Computed values

According to r²SCAN, PtAl2 [Fm-3m] (fluorite, sheared on the (001) plane in the [100] direction, all other stresses relaxed to zero) has a ΔV/V0 at shear strain γ = 1.4% of 0.0 %, a ΔV/V0 at shear strain γ = 3.5% of 0.0 %, a ΔV/V0 at shear strain γ = 7% of -0.1 % and a ΔV/V0 at shear strain γ = 8.8% of -0.2 %.

At the ωB97X-D3(BJ) level, the transition state for the gas-phase addition reaction MoO2F2 + BCl3 → MoO(BCl2O)ClF2 (S = 0 pathway) shows a r_B–Cl (breaking bond) of 1.82 Å, a Mayer bond index of the breaking B···Cl bond of 1.03, a forming Mo–Cl bond length of 2.85 Å, a MBO(Mo···Cl) for the bond being formed of 0.35, a forming B–O bond length of 2.05 Å and a MBO(B···O) for the bond being formed of 0.28.

At the LDA on r2SCAN+rVV10 geometries level, an isolated slab with 5 metal-atom layers built from bulk ferroelectric Pca21 ZrO2 in the (111) orientation (c-axis polarization, 1 H2O added to each side of the slab, in-plane cell area 46 Å²) (remark: not checked against measurements) shows a parent bulk phase energy with the monoclinic (P21/c) bulk set to zero of 40.1 meV per cation.

According to r2SCAN+rVV10, tetragonal (P4mm) PbTiO3(001) sandwiched between SrO-terminated SrMoO3(001) electrodes under short-circuit conditions (17 cation layers, TiO2-terminated, cubic perovskite SrMoO3 strained to match the film, abrupt interfaces, single domain) (remark: not checked against measurements; sensitive to the k-mesh; carriers spilled into the film in r2SCAN+rVV10, so barriers and fields reflect a pinned band edge, not the interface) has an E⊥ in the film (normal to the film plane, negative if opposing P) of -3.5 MV/cm.

According to ωB97M-V//ωB97X-D3(BJ), the gas-phase dissociation Mo(allyl)(CO)⁺ → Mo(CO)⁺ + allyl (remark: not checked against measurements; a ground state's spin is unsure) has a ΔE_diss(0 K) of 2.78 eV.

According to r2SCAN ΔSCF, a Ga atom (neighbours O at 1.83, 1.89 and 1.96 Å; H at 1.57 Å; nearest metal Ga at 3.00 Å; 1.57 Å from the defect) at an O vacancy holding two H (charge +2; as one H on metal and a hydroxyl; the missing O was bonded to 1 Ga and 2 Zn; nearest metals Ga at 1.8 Å, Zn at 2.5 Å, Zn at 2.8 Å, In at 3.1 Å and Ga at 3.7 Å) in InGaZnO4 (amorphous, low density, 4.75 g/cm³) (remark: not checked against measurements; a learned potential made the glass; without the cell's charged background, about 0.2 eV higher per unit of positive charge) has a core-electron binding energy shift ΔCEBE of Ga 2p from the Ga mean in the defect-free film of 1.21 eV.

At the PBE0-D3(BJ)/SMD//B3LYP-D4 level, the aqueous cleavage of the Si-N bond of Si(SiH3)(NH2)2-NHSiH3 (a cluster model of silicon-rich nitride) by acid hydrolysis with H3O⁺ (explicit solvation by 3 further H2O, 1 mol dm⁻³ etchant, by an associative mechanism) (remark: this method missed its lab check; probably overstates the barrier, as another protonated group would leave first; ωB97M-V's Si-N barriers are far below those from measured etch rates) shows a largest free energy barrier at 25 °C measured from the reactants or any preceding on- or off-pathway minimum of 56.4 kJ/mol and a log10 of the Eyring rate constant per bond (s⁻¹) at 25 °C and 1 M etchant of 2.9.

According to a collision-limit estimate on r2SCAN-D4//PBE0-D3(BJ), the gas-phase reaction CH3Br → CH2Br + H (remark: not checked against measurements) has a log10 of the upper-bound first-order rate constant (s⁻¹) in the high-pressure limit at 200 °C of -26.6, a log10 of the upper-bound first-order rate constant (s⁻¹) in the high-pressure limit at 300 °C of -18.9 and a log10 of the upper-bound first-order rate constant (s⁻¹) in the high-pressure limit at 400 °C of -13.4.

According to r2SCAN+rVV10, a 5-atom Rh cluster on TiN(111), with a full layer of NH in the places of the next N (lowest form found, unreacted with the surface) (remark: this method missed its lab check; rests on an intact structure that is metastable against reacting with the surface; an idealized termination) has an Eb = [n E_adatom/slab − E_cluster/slab − (n − 1) E_slab]/n of 0.96 eV, an energy cost of splitting off one atom as an isolated adatom of 1.62 eV, a formation energy per metal atom (reference: bulk metal) of 2.55 eV, an Eb/n relative to isolated gas-phase atoms (positive = bound) of 3.24 eV and an energy to split into supported clusters of 3 and 2 atoms of 3.13 eV.

At the HSE06-D3(BJ)//r2SCAN+rVV10 level, the reaction C2H2(g) → C2H2* (addition to dangling bonds; one C atom bonds to each site) at two neighbouring atoms of a step's edge (bare Si and bare Si) on stepped (000-1) surface of 4H-SiC (bilayer step height), all other surface sites capped by H (2.62 nm² supercell) (remark: r2SCAN+rVV10 missed its lab check on barriers; a spin crossing wasn't calculated; a structure isn't fully relaxed; its electronic state is in doubt) shows an activation energy from an intermediate of 0.14 eV, a transition-state energy relative to the separated reactants of -0.18 eV, a reverse activation energy of 4.16 eV and an energetic span of the reaction path (largest rise from any state to a later one) of 0.14 eV.

According to r²SCAN, Zr on Hf's site next to interstitial O in monoclinic HfO2 [P21/c] (charge +2) has an atoms-in-molecules (AIM) charge of one oxygen atom 1.3 Å from the defect's center of -0.68 e, an atoms-in-molecules (AIM) charge of one oxygen atom 1.5 Å from the defect's center of -0.15 e, an atoms-in-molecules (AIM) charge of one oxygen atom 1.6 Å from the defect's center of -1.26 e, an atoms-in-molecules (AIM) charge of one oxygen atom 2.1 Å from the defect's center of -1.35 e, an atoms-in-molecules (AIM) charge of one oxygen atom 2.4 Å from the defect's center of -1.30 e and an atoms-in-molecules (AIM) charge of one hafnium atom 2.6 Å from the defect's center of 2.62 e.

At the ωB97M-V//r2SCAN+rVV10 level, the reaction O-SiHCl2* + H2O → O-SiHCl(OH)* + HCl (co-reactant's ligand exchange; following O-H* + SiHCl3 → O-SiHCl2* + HCl; the grafted Si is bonded to one O of the surface) on α-cristobalite SiO2(101) with single silanols (one OH per surface Si) at 4.9 per nm² (1.63 nm² supercell) (remark: r2SCAN+rVV10 missed its lab check on barriers; the saddle covers only part of the step) shows a transition-state energy relative to the adsorbed state of 0.44 eV, a transition-state energy relative to the separated reactants of -0.15 eV and a backward barrier from the adsorbed products of 0.50 eV.

At the HSE06+D3(BJ) level, an O DB (two Hf backbonds) + H near the a-HfO2/ML-WS2 interface (at a depth of 1.2 Å in amorphous HfO2 from interface 1) (remark: one site in one model; a lower structure may be missing; not checked against measurements) shows a binding energy (positive if bound) relative to interstitial H 5.6 Å into the amorphous HfO2 (Fermi level at the VBM of monolayer WS2) of 0.67 eV, a binding energy (positive if bound) relative to interstitial H 5.6 Å into the amorphous HfO2 (Fermi level at mid-gap of monolayer WS2) of 0.67 eV and a binding energy (positive if bound) relative to interstitial H 5.6 Å into the amorphous HfO2 (Fermi level at the CBM of monolayer WS2) of 0.67 eV.

At the r²SCAN level, interstitial O in a stack of amorphous SiO2 between TaN(001) electrodes with 4.0 more O per nm² (8.3 Å from the electrode's outer plane at interface 1, in the amorphous SiO2, 8.0×10¹³ per cm²) (remark: one site in one model; the defect moves or rebonds away from this site; includes a wider rearrangement of the stack; a lone defect's would differ; only one void was searched; not checked against measurements) shows a defect formation energy at the electrode Fermi level, referenced to O2 molecules of -3.13 eV.

According to transition-state theory on RPBE//r2SCAN+rVV10, the reaction H(g) + Cl* → HCl(g) (abstraction by a radical) at a surface Si atom on Cl-covered Si(001)-2×1, with one Ge atom just under the site (2.36 nm² cell) (remark: r2SCAN+rVV10 missed its lab check on barriers) has a log10 of the gas-surface reaction rate in s⁻¹ per free site at a reactant gas pressure of 1 Torr and 400 °C of 3.9, a log10 of the gas-surface reaction rate in s⁻¹ per free site at a reactant gas pressure of 1 Torr and 600 °C of 4.4, a log10 of the gas-surface reaction rate in s⁻¹ per free site at a reactant gas pressure of 1 Torr and 800 °C of 4.7 and a log10 of the gas-surface reaction rate in s⁻¹ per free site at a reactant gas pressure of 1 Torr and 1000 °C of 4.9.

According to rev-vdW-DF2, Mo(cyclo[CCHCHCHCHCH]) adsorbed on Si-terminated tetragonal MoSi2(112) has a Bader charge on the adsorbate (net) of -0.41 e, an adsorption-induced work function change at a coverage of one adsorbate per 1.24 nm² of -0.62 eV and a highest-frequency harmonic mode of the adsorbate of 3111 cm-1.

At the r2SCAN-D4/SMD//B3LYP-D4 level, the H2NCH2CH2NH2-assisted aqueous reaction Si(NHSiH3)2F-NHSiH3 + H2O (Si–N cleavage, silicon nitride cluster model) (explicit solvation by 3 further H2O, 1 mol dm⁻³ etchant, by an associative mechanism) (remark: this method missed its lab check; ωB97M-V's Si-N barriers are far below those from measured etch rates) shows a Δ‡G at 25 °C (greatest increase from the reactants or any preceding local minimum) of 43.4 kJ/mol and a log10 of the Eyring rate constant per bond (s⁻¹) at 25 °C and 1 M etchant of 5.2.

According to ωB97M-V//ωB97X-D3(BJ), the gas-phase ion-pair formation e⁻ + Ir(EtCp)(CO) → Ir(CO)⁺ + EtCp⁻ + e⁻ (remark: not checked against measurements; a ground state's spin is unsure) has a thermochemical threshold at 0 K of 9.95 eV.

According to LDA + Kubo-Greenwood on PBEsol geometries, randomly distributed substitutional C on N sites in W2N [I4_1/amd] (c = 3.1/100 per lattice site, or 9% relative to N sites only, static ions, directional average) (remark: not checked against measurements; the extrapolation to zero broadening is over 20% unsure; may be somewhat high, as the method gives the perfect crystal a resistivity too) has a residual electrical resistivity of 10.1 micro-ohm cm and a concentration-normalised residual resistivity of the defects of 3.2 μΩ cm per % of sites.

According to rev-vdW-DF2, the reaction CH3C(C)CCH2* + O* → CH3C(C)CCH* + OH* on Ru(0001) (remark: not checked against measurements) has a reaction energy for separately adsorbed reactants and products of 0.41 eV.

According to HSE06-D3(BJ)//r2SCAN+rVV10, the reaction NH3(g) + CH3* → NH2* + CH4(g) (exchange with a surface group; the molecule's H atom bonds to the surface group's C atom, and the rest of the molecule stays on the surface) at a surface Ga atom on (0001)-oriented GaN with an otherwise H-terminated surface and one In in place of the nearest top atom of the same kind that is not bound to the reacting site (3/4 ML H, with an H-terminated Ga neighbour, 1.05 nm² supercell) (remark: not checked against measurements; includes a rearrangement after desorption) has a desorption energy of the gas-phase product of -0.10 eV.

According to r²SCAN, a random diamond-cubic Ge0.75Sn0.25 alloy has a mean Bader partial charge of Ge of -0.08 e and a mean Bader partial charge of Sn of 0.25 e.

At the transition-state theory on ωB97M-V//r2SCAN+rVV10 with a CCSD(T) cluster correction level, the etch step (*Si)SiH2Cl + H2O(g) → *SiH + SiH2Cl(OH)(g) (H2O breaking the last Si-Si back bond) on Si(111) with every top Si atom bearing a single H (1.15 nm² supercell) (remark: r2SCAN+rVV10 missed its lab check on barriers) shows a log10 of the rate of passing over the activation barrier in s⁻¹ per available site, gas reactant at 1 Torr, 25 °C of -20.5, a log10 of the rate of passing over the activation barrier in s⁻¹ per available site, gas reactant at 1 Torr, 250 °C of -10.7, a log10 of the rate of passing over the activation barrier in s⁻¹ per available site, gas reactant at 1 Torr, 600 °C of -5.4, a log10 of the rate coefficient in s⁻¹ for crossing the activation barrier from the adsorbed state, 25 °C of -14.2 and a log10 of the rate coefficient in s⁻¹ for crossing the activation barrier from the adsorbed state, 250 °C of -3.5.

At the rev-vdW-DF2 level, the transition state for H diffusion into Rh(111) (the most weakly bound atom of an adsorbed layer of 14.2 H atoms/nm² (8 per cell), with the others left on the surface, between its most stable site up to 2.15 Å deep and that 2.15 to 4.3 Å deep) shows a signed vertical distance of H above the clean slab's top atoms of -2.15 Å, a r(H–nearest Rh) of 1.67 Å, a shortest distance from this hydrogen atom to another hydrogen atom of the layer of 3.18 Å and a H Bader charge of -0.10 e.